Relaxed structures from a DFT study of Al on Si's site near the interface of SiO2 on the polar faces of Al0.25Ga0.75N

They can include metastable forms and reference structures, such as a clean host or a free molecule. Learned potentials proposed many of the starting structures, and made any amorphous part.

A periodic cell (Al21Ga59H6N75O73Si32, charge +3), relaxed in r2SCAN:
266
Lattice="11.4786 0 0 -0.4415 11.4701 0 0.8757 -0.6175 24.9292" pbc="T T T"
N 2.826 8.23 0.054
N 8.556 7.142 0.479
N 4.607 10.996 0.593
N 9.415 4.117 0.687
N 6.279 4.853 0.742
N 0.19 6.418 0.698
N 3.364 5.547 0.797
N 5.553 7.863 0.756
N 10.71 9.54 0.838
N 10.394 1.107 0.93
N 7.237 1.857 0.863
N 1.036 3.402 0.857
N 7.78 10.293 0.854
N 1.889 0.579 0.959
N 4.184 2.625 0.97
Ga 10.335 7.677 1.243
Ga 4.235 9.22 1.244
Al 0.891 10.287 1.2
Ga 6.79 0.045 1.35
Ga 11.152 4.685 1.341
Ga 8.065 5.377 1.253
Ga 1.963 6.83 1.301
Ga 7.324 8.471 1.349
Ga 3.787 0.806 1.37
Ga 9.02 2.357 1.407
Al 5.083 6.098 1.43
Al 9.457 10.847 1.446
Al 0.56 1.716 1.514
Ga 5.947 3.136 1.504
Ga 2.812 3.84 1.483
N 1.135 9.966 3.091
N 8.062 5.425 3.25
N 10.306 7.694 3.22
N 4.139 9.183 3.217
N 6.794 0.056 3.307
N 3.759 0.823 3.325
N 11.191 4.669 3.295
N 5.04 6.179 3.311
N 2.004 6.971 3.254
N 7.203 8.455 3.287
N 9.465 10.776 3.318
N 0.626 1.638 3.366
N 8.991 2.378 3.356
N 5.938 3.179 3.421
N 2.831 3.949 3.4
Al 2.401 8.737 3.846
Ga 10.806 9.476 3.844
Ga 1.97 0.318 3.871
Ga 9.413 4.181 3.933
Al 6.357 4.941 3.945
Al 3.297 5.707 3.931
Ga 0.183 6.455 3.888
Ga 8.551 7.19 3.915
Al 5.463 7.95 3.886
Ga 7.685 10.249 3.935
Ga 4.603 10.987 3.938
Ga 10.333 1.101 3.957
Ga 7.231 1.842 3.977
Ga 4.16 2.622 3.978
Ga 1.046 3.421 3.986
N 1.955 0.319 5.82
N 6.352 4.951 5.839
N 3.255 5.739 5.828
N 5.438 8.007 5.793
N 2.419 8.726 5.785
N 10.805 9.499 5.799
N 10.335 1.093 5.889
N 7.213 1.816 5.917
N 4.139 2.63 5.913
N 1.014 3.43 5.912
N 9.466 4.195 5.887
N 0.209 6.437 5.861
N 8.553 7.227 5.869
N 7.648 10.289 5.891
N 4.621 10.984 5.898
Al 1.951 6.973 6.423
Al 6.787 0.065 6.497
Ga 3.719 0.817 6.485
Ga 0.636 1.602 6.483
Ga 8.998 2.379 6.472
Ga 5.924 3.165 6.505
Ga 2.806 3.943 6.47
Al 11.204 4.686 6.471
Ga 8.105 5.444 6.529
Ga 5.035 6.229 6.515
Ga 10.333 7.733 6.464
Ga 7.198 8.487 6.507
Al 4.157 9.234 6.456
Ga 1.08 10.014 6.46
Ga 9.457 10.758 6.458
N 1.945 6.956 8.332
N 6.781 0.092 8.396
N 3.688 0.875 8.441
N 0.668 1.567 8.43
N 8.997 2.374 8.393
N 2.825 3.913 8.41
N 11.201 4.668 8.362
N 10.3 7.772 8.424
N 4.193 9.219 8.372
N 1.084 10.086 8.43
N 9.464 10.754 8.4
N 5.884 3.214 8.46
N 8.056 5.436 8.486
N 5.077 6.236 8.511
N 7.153 8.471 8.478
Al 4.135 2.661 8.944
Ga 2.398 8.755 8.937
Ga 10.332 1.088 8.993
Ga 7.227 1.895 9.034
Ga 1.052 3.377 9.039
Ga 9.435 4.156 9.031
Ga 3.291 5.683 9.039
Ga 0.146 6.461 8.95
Ga 7.685 10.272 9.019
Ga 4.574 11.03 9.036
Al 1.977 0.359 9.067
Al 6.333 4.941 9.143
Ga 8.538 7.232 9.106
Ga 10.808 9.535 9.102
Al 5.435 7.999 9.164
N 4.08 2.739 10.787
N 10.308 1.115 10.895
N 9.452 4.1 10.946
N 0.155 6.508 10.887
N 2.372 8.689 10.867
N 7.713 10.288 10.934
N 2.003 0.399 11.013
N 7.265 1.915 10.981
N 0.987 3.312 10.996
N 3.208 5.724 11.031
N 4.54 11.026 11.021
N 6.324 4.931 11.107
N 8.542 7.249 11.057
N 10.846 9.591 11.123
Al 1.887 6.967 11.221
N 5.353 8.081 11.157
Ga 6.795 0.111 11.523
Ga 3.814 1.005 11.536
Ga 11.209 4.681 11.536
Al 0.559 1.532 11.585
Al 9.022 2.362 11.585
Ga 5.831 3.084 11.588
Ga 2.759 3.903 11.632
Ga 1.209 10.067 11.638
Ga 9.434 10.837 11.605
Ga 8.148 5.412 11.666
Ga 10.33 7.75 11.732
Ga 7.213 8.547 11.706
Al 3.95 9.345 11.672
Ga 4.98 6.226 11.823
O 5.072 1.973 13.007
O 2.626 9.801 13.09
O 11.717 0.94 13.196
H 2.712 3.801 13.174
O 6.956 -0.062 13.285
O 9.328 2.145 13.27
O 11.403 5.161 13.267
H 10.445 7.873 13.28
O 8.722 5.233 13.365
O 7.545 8.922 13.464
O 4.966 6.041 13.637
O 9.091 11.045 13.745
Si 10.307 1.091 13.99
Si 7.501 10.417 14.061
Si 10.105 5.245 14.207
Si 5.199 2.314 14.617
O 3.249 7.735 14.555
O 6.381 3.449 14.718
Si 2.971 9.319 14.666
O 4.373 10.084 14.835
Si 4.1 6.396 14.959
O 3.713 2.776 15.067
O 10.082 6.592 15.14
O 10.171 4.028 15.243
O 2.951 5.268 15.229
O 5.604 1.061 15.523
O 10.631 1.479 15.518
O 6.886 10.49 15.56
O 1.153 3.254 15.699
Si 2.683 3.778 15.82
O 7.74 5.624 15.818
O 1.851 9.592 15.786
Si 5.336 10.955 15.808
Si 11.074 2.969 16.046
Si 7.106 4.11 16.03
O 4.987 6.635 16.328
Si 8.909 6.711 16.259
O 8.597 8.304 16.465
O 10.858 9.705 16.575
O 8.123 3.053 16.712
O 5.895 4.321 17.086
Si 0.897 9.429 17.113
Si 9.426 9.438 17.309
O 4.783 10.643 17.274
O 3.023 3.783 17.376
O 10.604 3.098 17.594
Si 5.548 5.802 17.647
O 8.568 10.788 17.587
O 9.431 6.21 17.705
O 0.976 7.944 17.801
Si 9.037 2.998 18.07
O 1.343 10.554 18.208
O 6.891 6.321 18.443
Si 3.093 4.641 18.73
O 4.366 5.65 18.727
Si 5.296 -0.338 18.812
O 9.832 8.941 18.802
Si 8.412 0.076 18.916
O 8.861 1.618 18.863
O 1.779 5.572 18.867
Si 8.393 5.813 18.895
O 4.428 1.018 19.045
O 8.534 4.202 19.045
O 6.829 0.031 19.064
Si 1.321 7.097 19.166
Si 1.58 -0.342 19.728
O 4.36 9.862 19.682
O 3.29 3.488 19.837
O 2.56 7.876 19.843
O 2.016 1.205 19.916
Si 3.486 1.897 20.043
Si 9.87 9.863 20.15
O 11.539 6.927 20.195
O 8.544 10.77 20.225
O 11.081 10.925 20.154
O 8.87 6.526 20.257
Si 3.203 9.17 20.571
O 2.03 10.277 20.775
Si 10.167 7.151 21.008
O 9.985 8.739 21.294
O 4.212 1.863 21.497
O 3.664 8.732 22.04
O 5.871 -0.18 22.055
O 10.101 6.449 22.515
Si 5.196 1.183 22.55
O 1.362 7.236 23.115
O 5.465 4.613 23.166
O 6.064 8.572 23.195
O 6.266 2.116 23.342
O 11.506 4.182 23.286
O 1.582 0.632 23.415
O 10.203 1.846 23.407
O 8.804 4.071 23.371
O 2.767 4.684 23.413
O 7.431 6.223 23.417
Al 2.715 8.237 23.363
Ga 5.973 10.342 23.481
Ga 1.137 5.546 23.617
O 8.685 8.296 23.584
O 10.322 10.299 23.633
O 7.72 10.86 23.593
O 4.175 0.562 23.731
Ga 7.025 3.8 23.698
Si 9.007 6.722 23.664
Si 10.215 3.399 23.792
Ga 11.313 0.531 23.862
Si 6.264 7.232 23.947
Si 4.183 5.017 23.977
O 4.535 6.737 23.991
Si 8.846 9.826 24.005
Si 2.781 -0.108 24.13
O 2.248 9.7 24.249
H 11.5 8.987 24.745
H 8.096 1.219 24.766
H 1.953 2.779 24.762
H 5.159 2.046 24.882

A periodic cell (Al21Ga59H6N75O73Si32, charge +1), relaxed in HSE06:
266
Lattice="11.4786 0 0 -0.4415 11.4701 0 0.8757 -0.6175 24.9292" pbc="T T T"
N 8.554 7.198 0.468
N 9.454 4.129 0.671
N 6.285 4.903 0.736
N 3.308 5.724 0.706
N 0.19 6.406 0.724
N 5.509 7.941 0.715
N 4.674 11.09 0.697
N 1.978 0.377 0.797
N 1.091 3.365 0.832
N 2.334 8.745 0.827
N 10.84 9.555 0.842
N 10.454 1.089 0.896
N 7.286 1.894 0.876
N 7.82 10.306 0.878
N 4.203 2.67 1
Ga 8.081 5.396 1.242
Ga 10.341 7.716 1.26
Ga 4.188 9.305 1.325
Ga 6.85 0.093 1.421
Ga 3.785 0.836 1.423
Al 0.676 1.598 1.433
Ga 9.085 2.349 1.394
Ga 2.856 3.946 1.438
Ga 11.177 4.629 1.397
Al 5.059 6.166 1.388
Ga 1.949 6.947 1.424
Ga 7.289 8.502 1.369
Al 1.107 10.074 1.371
Al 9.541 10.831 1.438
Ga 5.974 3.17 1.503
N 8.085 5.443 3.23
N 10.324 7.709 3.22
N 6.824 0.082 3.348
N 0.682 1.627 3.301
N 9.03 2.386 3.336
N 11.212 4.671 3.305
N 5.039 6.212 3.284
N 7.208 8.472 3.293
N 4.157 9.217 3.284
N 1.14 9.993 3.264
N 9.49 10.78 3.309
N 3.765 0.846 3.355
N 5.963 3.202 3.415
N 2.852 3.99 3.366
N 1.996 6.969 3.361
Ga 1.986 0.328 3.941
Ga 10.378 1.11 3.938
Ga 9.424 4.188 3.94
Al 6.366 4.971 3.931
Ga 0.187 6.458 3.941
Ga 8.562 7.206 3.922
Al 5.469 7.972 3.913
Al 2.418 8.747 3.936
Ga 10.82 9.495 3.901
Ga 7.264 1.874 3.991
Ga 4.177 2.657 3.977
Ga 1.08 3.413 3.965
Al 3.308 5.725 3.965
Ga 7.712 10.269 3.954
Ga 4.623 11.016 3.978
N 6.365 4.972 5.82
N 3.276 5.744 5.848
N 5.454 8.016 5.806
N 2.438 8.733 5.844
N 10.808 9.504 5.834
N 1.97 0.341 5.863
N 10.36 1.106 5.866
N 7.231 1.838 5.916
N 4.153 2.65 5.905
N 1.03 3.436 5.886
N 9.476 4.206 5.876
N 0.211 6.441 5.886
N 8.563 7.238 5.862
N 7.664 10.304 5.896
N 4.636 11.004 5.92
Al 6.805 0.086 6.509
Ga 3.734 0.841 6.511
Ga 0.647 1.62 6.508
Ga 9.022 2.389 6.477
Ga 5.937 3.189 6.509
Ga 2.813 3.95 6.487
Al 11.214 4.684 6.481
Ga 8.115 5.456 6.538
Ga 5.053 6.239 6.535
Al 1.962 6.972 6.451
Ga 10.335 7.74 6.498
Ga 7.214 8.5 6.523
Al 4.179 9.247 6.482
Ga 1.088 10.028 6.491
Ga 9.471 10.779 6.476
N 1.956 6.957 8.342
N 6.79 0.108 8.395
N 0.676 1.579 8.44
N 9.01 2.383 8.387
N 2.831 3.918 8.41
N 11.209 4.662 8.356
N 10.307 7.771 8.43
N 4.209 9.229 8.382
N 1.094 10.094 8.441
N 9.473 10.767 8.401
N 3.698 0.885 8.451
N 5.894 3.231 8.453
N 8.062 5.44 8.481
N 5.09 6.245 8.512
N 7.165 8.478 8.475
Ga 2.409 8.758 8.931
Ga 10.337 1.1 9
Ga 7.237 1.912 9.032
Al 4.141 2.678 8.953
Ga 9.442 4.163 9.041
Ga 0.145 6.458 8.964
Ga 7.692 10.282 9.014
Ga 4.587 11.041 9.04
Al 1.982 0.369 9.077
Ga 1.055 3.391 9.069
Ga 3.304 5.684 9.051
Ga 8.544 7.236 9.123
Ga 10.809 9.538 9.11
Al 6.345 4.955 9.159
Al 5.451 8.007 9.169
N 4.101 2.734 10.779
N 10.318 1.119 10.894
N 9.448 4.11 10.946
N 0.177 6.488 10.883
N 2.382 8.687 10.851
N 7.72 10.294 10.922
N 2.01 0.392 11.02
N 7.272 1.921 10.972
N 1.004 3.316 11.009
N 3.224 5.729 11.023
N 4.543 11.026 11.019
N 6.323 4.943 11.117
N 8.56 7.241 11.053
N 5.364 8.083 11.148
N 10.853 9.583 11.098
Al 1.897 6.958 11.186
Ga 6.812 0.115 11.503
Ga 3.82 1.01 11.507
Al 0.565 1.542 11.581
Al 9.037 2.373 11.561
Ga 5.837 3.09 11.575
Ga 11.209 4.679 11.558
Ga 1.204 10.048 11.609
Ga 9.455 10.834 11.567
Ga 2.768 3.899 11.656
Ga 8.171 5.411 11.678
Ga 7.241 8.54 11.677
Al 3.959 9.335 11.652
Ga 4.98 6.23 11.829
Ga 10.353 7.741 11.76
O 5.083 2.01 13.014
O 2.623 9.717 13.093
O 11.716 0.96 13.194
O 9.312 2.142 13.25
H 2.827 3.808 13.177
O 6.931 -0.089 13.265
O 11.343 5.184 13.287
H 10.553 7.86 13.279
O 8.656 5.262 13.4
O 7.564 8.908 13.435
O 4.92 6.146 13.66
O 9.084 11.05 13.708
Si 10.295 1.093 13.96
Si 7.506 10.401 14.006
Si 10.039 5.264 14.217
Si 5.179 2.314 14.621
Si 2.919 9.316 14.694
O 6.316 3.483 14.785
O 3.197 7.739 14.753
O 4.304 10.112 14.869
Si 4.074 6.39 15.011
O 3.685 2.706 15.098
O 10.127 4.024 15.239
O 2.951 5.228 15.225
O 10.017 6.575 15.205
O 5.638 1.057 15.498
O 10.596 1.472 15.497
O 6.89 10.456 15.505
O 1.115 3.239 15.677
Si 2.653 3.739 15.789
O 1.735 9.638 15.752
Si 5.359 10.953 15.76
O 7.671 5.62 15.921
Si 11.032 2.966 16.016
Si 7.058 4.105 16.095
Si 8.859 6.7 16.306
O 4.955 6.557 16.402
O 8.52 8.288 16.528
O 10.714 9.807 16.551
O 8.094 3.045 16.742
Si 0.747 9.436 17.044
O 5.877 4.261 17.195
O 2.975 3.746 17.35
Si 9.317 9.465 17.319
O 4.901 10.643 17.257
O 10.582 3.072 17.581
O 0.681 7.893 17.617
O 8.409 10.772 17.636
Si 5.483 5.733 17.732
O 9.358 6.227 17.775
Si 9.026 2.989 18.076
O 1.229 10.48 18.213
O 6.809 6.255 18.578
Si 2.963 4.594 18.699
O 1.631 5.529 18.748
Si 5.263 -0.286 18.761
O 4.265 5.564 18.778
O 9.789 9.003 18.809
O 4.377 1.074 18.86
O 8.839 1.617 18.881
Si 8.341 5.782 18.95
Si 1.191 7.076 18.944
Si 8.332 0.099 18.965
O 8.537 4.178 19.08
O 6.757 0.094 19.191
O 2.529 7.894 19.278
O 4.247 9.943 19.613
Si 1.566 -0.474 19.767
O 3.055 3.422 19.803
Si 3.518 1.881 19.985
O 2.146 1.004 20.069
O 11.551 7.008 20.172
Si 9.828 9.909 20.156
O 11.053 10.949 20.206
O 8.874 6.478 20.319
Si 3.137 8.985 20.29
O 8.506 10.809 20.263
O 1.905 9.954 20.721
Si 10.162 7.191 20.984
O 4.498 1.994 21.273
O 9.918 8.762 21.284
O 3.654 8.129 21.514
O 5.747 -0.135 22.175
Si 5.276 1.356 22.519
O 10.167 6.604 22.569
Al 3.87 8.428 23.147
O 11.506 4.191 23.209
O 2.808 4.997 23.174
O 1.636 0.346 23.346
O 6.565 2.026 23.262
O 5.327 4.175 23.28
O 10.339 1.825 23.41
O 8.848 4.063 23.384
O 7.444 6.223 23.372
O 5.731 8.729 23.361
O 4.857 6.636 23.498
O 3.359 10.059 23.534
O 8.428 8.316 23.599
O 10.289 10.22 23.641
O 7.709 10.883 23.619
O 4.071 1.171 23.672
Ga 7.053 3.759 23.706
Si 8.993 6.769 23.67
Ga 5.921 10.562 23.654
Ga 11.394 0.435 23.841
Si 10.246 3.371 23.79
Si 4.246 5.157 23.844
Ga 1.216 5.316 23.835
Si 3.049 -0.077 23.94
Si 6.307 7.298 23.891
Si 8.803 9.835 24.045
O 2.774 7.745 24.405
H 2.015 2.704 24.74
H 8.113 1.234 24.783
H 11.667 9.038 24.753
H 5.075 2.035 24.911

A periodic cell (Al21Ga59H6N75O73Si32, net moment 1 μB), relaxed in HSE06:
266
Lattice="11.4786 0 0 -0.4415 11.4701 0 0.8757 -0.6175 24.9292" pbc="T T T"
N 8.512 7.163 0.469
N 9.43 4.118 0.688
N 0.187 6.391 0.745
N 5.435 7.899 0.737
N 4.644 11.034 0.671
N 1.074 3.334 0.848
N 6.263 4.872 0.769
N 3.318 5.672 0.79
N 10.817 9.526 0.843
N 1.924 0.331 0.872
N 10.426 1.09 0.912
N 7.26 1.878 0.882
N 7.794 10.289 0.877
N 4.177 2.641 1.002
N 2.38 8.738 1.08
Ga 8.063 5.381 1.245
Ga 10.332 7.676 1.239
Ga 11.181 4.642 1.347
Ga 7.254 8.473 1.33
Ga 6.821 0.068 1.387
Ga 3.763 0.802 1.385
Al 0.646 1.59 1.447
Ga 9.061 2.349 1.396
Al 5.048 6.137 1.429
Ga 1.913 6.9 1.42
Ga 4.198 9.289 1.384
Al 1.076 10.033 1.391
Al 9.522 10.812 1.413
Ga 5.95 3.144 1.519
Ga 2.824 3.907 1.461
N 8.065 5.422 3.242
N 10.3 7.691 3.226
N 6.804 0.067 3.334
N 3.75 0.823 3.343
N 0.662 1.611 3.317
N 9.009 2.37 3.344
N 11.197 4.652 3.296
N 5.033 6.19 3.321
N 7.187 8.451 3.277
N 4.165 9.206 3.348
N 1.11 9.968 3.296
N 9.472 10.762 3.299
N 5.943 3.179 3.432
N 2.838 3.961 3.391
N 1.987 6.951 3.376
Ga 1.971 0.309 3.929
Ga 10.357 1.089 3.925
Ga 9.418 4.174 3.926
Al 6.355 4.947 3.939
Ga 0.166 6.439 3.92
Ga 8.543 7.19 3.907
Al 5.468 7.951 3.928
Al 2.408 8.728 3.934
Ga 10.79 9.471 3.896
Ga 7.692 10.248 3.925
Ga 7.249 1.85 3.982
Ga 4.157 2.627 3.975
Ga 1.053 3.401 3.96
Al 3.295 5.703 3.967
Ga 4.613 11.009 3.982
N 6.354 4.95 5.831
N 5.447 7.996 5.822
N 10.79 9.488 5.836
N 1.959 0.324 5.861
N 10.345 1.088 5.862
N 7.22 1.819 5.915
N 4.14 2.628 5.91
N 1.015 3.419 5.889
N 9.464 4.19 5.874
N 3.264 5.726 5.855
N 0.198 6.425 5.882
N 8.547 7.221 5.859
N 2.426 8.716 5.853
N 7.649 10.286 5.883
N 4.625 10.992 5.929
Al 1.948 6.956 6.441
Al 6.796 0.068 6.5
Ga 3.72 0.823 6.505
Ga 0.633 1.603 6.491
Ga 9.011 2.375 6.461
Ga 5.925 3.167 6.499
Ga 2.798 3.932 6.475
Al 11.201 4.669 6.468
Ga 8.107 5.439 6.526
Ga 5.042 6.219 6.53
Ga 10.321 7.722 6.482
Ga 7.206 8.485 6.515
Al 4.168 9.23 6.473
Ga 1.073 10.01 6.474
Ga 9.454 10.762 6.461
N 11.199 4.648 8.348
N 1.946 6.941 8.34
N 6.783 0.092 8.39
N 0.664 1.564 8.429
N 9.001 2.369 8.378
N 5.885 3.215 8.449
N 2.821 3.903 8.402
N 10.296 7.757 8.421
N 4.199 9.214 8.379
N 1.083 10.078 8.432
N 9.461 10.753 8.393
N 3.688 0.87 8.45
N 8.055 5.427 8.475
N 5.081 6.229 8.511
N 7.157 8.465 8.473
Al 4.132 2.664 8.937
Ga 0.133 6.444 8.945
Ga 2.399 8.745 8.916
Ga 10.327 1.086 8.983
Ga 7.23 1.897 9.018
Ga 9.433 4.149 9.026
Ga 3.294 5.667 9.037
Ga 7.683 10.267 9.003
Ga 4.58 11.025 9.024
Al 1.968 0.353 9.057
Ga 1.046 3.376 9.05
Al 6.338 4.94 9.144
Ga 8.535 7.222 9.11
Ga 10.797 9.523 9.09
Al 5.443 7.993 9.158
N 4.092 2.723 10.765
N 2.375 8.674 10.843
N 10.312 1.107 10.882
N 9.444 4.097 10.934
N 0.168 6.477 10.865
N 7.713 10.282 10.913
N 1.998 0.378 11.001
N 7.268 1.909 10.96
N 0.999 3.303 10.993
N 3.217 5.714 11.014
N 8.553 7.231 11.042
N 4.539 11.016 11.008
N 6.322 4.932 11.102
N 5.358 8.073 11.142
N 10.845 9.571 11.083
Al 1.889 6.944 11.163
Ga 6.806 0.105 11.489
Ga 3.806 0.995 11.47
Al 9.031 2.36 11.547
Ga 11.206 4.668 11.534
Ga 9.45 10.822 11.545
Al 0.559 1.532 11.56
Ga 5.833 3.081 11.552
Ga 2.76 3.886 11.645
Al 3.952 9.326 11.639
Ga 1.195 10.036 11.586
Ga 8.169 5.401 11.66
Ga 10.347 7.729 11.741
Ga 7.236 8.53 11.667
Ga 4.976 6.216 11.808
O 5.091 2.029 12.998
O 2.634 9.729 13.077
O 11.72 0.96 13.179
O 9.31 2.132 13.238
H 2.813 3.793 13.168
O 6.939 -0.101 13.252
O 11.368 5.177 13.261
H 10.553 7.851 13.259
O 8.681 5.269 13.378
O 7.571 8.9 13.426
O 4.929 6.108 13.638
O 9.094 11.043 13.699
Si 10.3 1.089 13.946
Si 7.519 10.394 13.993
Si 10.065 5.266 14.191
Si 5.206 2.346 14.594
O 6.35 3.508 14.745
O 3.234 7.744 14.695
Si 2.95 9.322 14.669
O 4.33 10.125 14.844
Si 4.09 6.39 14.984
O 3.722 2.734 15.104
O 10.15 4.021 15.206
O 2.96 5.242 15.237
O 10.053 6.575 15.178
O 5.684 1.087 15.45
O 10.612 1.474 15.48
O 6.909 10.463 15.494
O 1.14 3.237 15.657
O 1.784 9.618 15.75
Si 5.382 10.985 15.724
Si 2.671 3.749 15.795
O 7.697 5.636 15.882
Si 11.054 2.969 15.992
Si 7.085 4.122 16.06
Si 8.891 6.706 16.276
O 4.979 6.581 16.363
O 8.563 8.296 16.499
O 10.777 9.778 16.538
O 8.114 3.061 16.714
Si 0.804 9.411 17.049
O 5.89 4.278 17.146
O 4.901 10.735 17.217
Si 9.371 9.459 17.302
O 2.97 3.743 17.361
O 10.605 3.096 17.553
O 0.756 7.877 17.639
O 8.482 10.782 17.6
Si 5.505 5.751 17.688
O 9.384 6.216 17.737
Si 9.049 3.005 18.049
O 1.285 10.464 18.204
O 6.831 6.273 18.515
Si 5.324 -0.267 18.745
Si 3.003 4.601 18.707
O 4.293 5.589 18.736
O 8.888 1.627 18.847
O 1.675 5.53 18.789
O 9.826 8.992 18.789
Si 8.403 0.102 18.934
Si 8.354 5.795 18.911
O 4.439 1.078 18.96
O 8.543 4.188 19.048
Si 1.206 7.07 19
O 6.828 0.094 19.145
O 2.512 7.903 19.407
O 4.348 9.892 19.5
Si 1.619 -0.454 19.746
O 3.162 3.448 19.823
O 2.094 1.075 19.963
Si 3.508 1.881 20.029
O 11.514 6.96 20.156
Si 9.876 9.878 20.152
O 8.577 10.818 20.231
O 11.124 10.887 20.211
O 8.846 6.51 20.266
Si 3.244 9.035 20.291
O 2.077 10.092 20.716
Si 10.139 7.153 20.999
O 9.946 8.736 21.275
O 4.326 1.899 21.423
O 3.853 8.287 21.533
O 5.749 -0.223 22.154
O 10.044 6.496 22.519
Si 5.199 1.214 22.579
Al 3.11 8.062 23.032
O 1.629 7.24 23.224
O 5.985 8.64 23.235
O 6.364 2.062 23.326
O 11.474 4.312 23.292
O 5.434 4.478 23.254
O 1.621 0.305 23.367
O 10.373 1.887 23.382
O 8.804 4.041 23.399
O 2.771 4.608 23.436
O 7.348 6.268 23.425
O 8.141 -0.578 23.641
O 8.615 8.33 23.577
Ga 5.941 10.389 23.591
Ga 7.024 3.764 23.734
Ga 1.217 5.571 23.682
O 4.472 6.763 23.703
Si 8.926 6.759 23.66
O 10.285 10.288 23.657
O 4.106 0.8 23.765
Si 10.253 3.428 23.797
O 2.934 9.645 23.786
Ga 11.381 0.487 23.855
Si 4.172 5.107 23.938
Si 6.105 7.246 23.908
Si 2.935 -0.295 24.024
Si 8.813 9.841 24.037
H 11.686 8.966 24.748
H 8.091 1.217 24.789
H 2.017 2.759 24.757
H 5.116 2.029 24.916
